Computed values

At the r²SCAN+rVV10 with HSE06 band edges level, a vacant Te site in Te2SO7 [Pmn21, no. 31] (at the chemical potential limit most favorable to the defect) (remark: further charges may be stable; The perfect crystal gains by a distortion that a defect or a carrier set off in another calculation, so it is probably unstable at 0 K, and these numbers are for the undistorted form) shows an energy of defect formation with the Fermi level at the gap centre of 1.18 eV.
According to r²SCAN with HSE06 band edges, a substitutional Fe dopant in Ge (at the chemical potential limit most favorable to the defect) (remark: further charges may be stable) has an energy of defect formation with the Fermi level at the gap centre of 1.95 eV.
At the r²SCAN with HSE06 band edges level, C substituting for N in Ag3NSeO3 [R3c, no. 161] (Δμ from equilibrium with the host's decomposition products) shows an energy of defect formation with the Fermi level at the gap centre of 4.14 eV.
At the r²SCAN+rVV10 with HSE06 band edges level, Li substituting for Cd in ordered Cd0.5Zn0.5Te [R3m, no. 160] (at the chemical potential limit most favorable to the defect) shows an energy of defect formation with the Fermi level at the gap centre of -0.01 eV.
At the r²SCAN with HSE06 band edges level, Sn substituting for Zr in ferroelectric orthorhombic ZrO2 (at the chemical potential limit most favorable to the defect) (remark: further charges may be stable) shows an energy of defect formation with the Fermi level at the gap centre of 0.62 eV.
At the r²SCAN with HSE06 band edges level, Ba substituting for K in KZn4P3 [R-3m, no. 166] (at the chemical potential limit most favorable to the defect) (remark: further charges may be stable) shows an energy of defect formation with the Fermi level at the gap centre of 0.71 eV.
At the r²SCAN with HSE06 band edges level, La substituting for Pb in Pb2(SO4)F2 [C2/c, no. 15] (at the chemical potential limit most favorable to the defect) (remark: further charges may be stable) shows an energy of defect formation with the Fermi level at the gap centre of 0.47 eV.
According to r²SCAN with HSE06 band edges, H at an interstitial site in Ag2MgGeS4 [I-4, no. 82] (at the chemical potential limit most favorable to the defect) has an energy of defect formation with the Fermi level at the gap centre of 1.37 eV.